DFT results

Y on Zr's site next to Y on Zr's site in ZrSiO4 (I41/amd) (in its lowest form at each charge) was studied in HSE06 (remark: the spin is unsure; the supercell may bias an open shell's anisotropy; not checked against measurements), where its slope of the defect formation energy versus biaxial strain in the (001) plane (tensile positive) for charge state 0 equals -343 meV/%, its strain derivative of the defect formation energy for uniaxial stress along [100] (tensile strain positive), charge state 0, minimum over defect orientations equals -212 meV/% and its strain derivative of the defect formation energy for uniaxial stress along [100] (tensile strain positive), charge state 0, maximum over defect orientations equals -116 meV/%.

Within DD-RSH-CAM, Cd-site Na in cadmium telluride (CdTe) (remark: spin-orbit coupling matters here, and is left out; a lower state may be missing; a charge may not be stable; this method missed its lab check) is found to have a transition level (+/-) above E_v of 0.11 eV and a transition level (+/-) below E_c of 1.86 eV.

Within r2SCAN+rVV10, Fe 2-atom cluster on α-cristobalite SiO2(101) with 4.9 F per square nanometre (lowest form found, unreacted with the surface) (remark: this method missed its lab check; rests on an intact structure that is metastable against reacting with the surface; the flat form isn't level) is found to have an energy per atom to break the cluster up completely into isolated adatoms on the surface of 1.12 eV, a detachment energy of one atom to an isolated adatom of 2.24 eV, a formation energy per metal atom (reference: bulk metal) of 3.57 eV and a binding energy per atom relative to free atoms (positive = bound) of 1.31 eV.

The reaction Ta-O + H2S → Ta-SH + H-O of one molecule with one Ta-O bond in non-crystalline Ta2O5 (at one 1.87 Å bond picked as typical, with the attacked Ta bonded to 6 O, and the leaving O to 2 Ta at an angle of 135° to the bond) was studied in r2SCAN+rVV10 (remark: this method missed its lab check on reaction energies; a learned potential made the glass; other bonds change too; the search is unsure in glasses with a metal; the molecule splits at another bond first; the attacked bond doesn't fully break), where its reaction energy relative to the gas-phase molecule and the pristine glass (negative = exothermic) equals 1.35 eV.

An O atom (of a hydroxyl; neighbours Ga at 1.98 Å (which has 4 O), In at 2.24 Å (5 O), In at 2.31 Å (6 O); H at 1.031 Å; 1.03 Å from the defect) at interstitial H (charge +1; as a hydroxyl; nearest metals In at 2.6 Å, In at 2.7 Å, Ga at 2.7 Å, In at 2.8 Å and In at 3.0 Å) in a-InGaZnO (In:Ga:Zn = 2:1:2) (1 eV broadening, energy scale calibrated to ZnO's measured peak) was studied in LAK with a full core hole on r2SCAN geometries (remark: not checked against measurements; a learned potential made the glass), where its oxygen K-edge photoabsorption cross section at peak 1 of 2 equals 0.98 Mb and its σ_abs at O K-edge peak 2 of 2 equals 1.30 Mb.

magnesium-doped zinc blende ZnS, 8.33 at.% on the cation sublattice (stress-free, one quasi-random Zn44Mg4S48 cell) was studied in r2SCAN+rVV10, where its average AIM (Bader) charge of Zn equals 0.97 e, its average AIM (Bader) charge of Mg equals 1.67 e and its average AIM (Bader) charge of S equals -1.02 e.

The reaction Ga* + 3 F* + 2 H2(g) → Ga vacancy + GaH2F(g) + 2 HF(g) at a top Ga atom (originally bonded to 5 F) on fivefold site on the (01-12) surface of GaF3 (2.01 nm² cell) was studied in rev-vdW-DF2//r2SCAN+rVV10 (remark: r2SCAN+rVV10 missed its lab check on which materials etch), where its ΔE_overall per atom removed equals 4.68 eV.

Within r2SCAN, an O atom (bonded to 2 Ga and 1 Zn; 3.00 Å from the defect) at an O vacancy (charge 0; the missing O was bonded to 3 Ga; nearest metals Ga at 1.4 Å, Ga at 2.2 Å, Ga at 2.8 Å, Zn at 3.3 Å and Ga at 3.3 Å) in amorphous Ga-Zn oxide (Ga:Zn = 2:1) (remark: such values missed their lab check; a learned potential made the glass) is found to have a C_Q (e²qQ/h) of ¹⁷O of 3.72 MHz and an electric-field-gradient (EFG) asymmetry η of 0.52.